Calculated properties

HSE06 ΔSCF on r2SCAN+rVV10 geometries run on hydroxylated α-cristobalite SiO₂(101) (single silanols, 4.9 OH/nm²), surface O atom (bonded to H and Si, and to Al of the adsorbate; donating an H bond to O; 0.1 Å below the adsorbate-free surface's top heavy atom) beside intact adsorbed AlMeCl2, coverage 0.61 per nm² (remark: its lab check passed, but had no case like this) finished: O 1s XPS binding energy referred to the vacuum level of the surface before adsorption and calibrated to a single measured peak = 539.85 eV, ΔBE(O 1s) vs. the substrate peak = 1.90 eV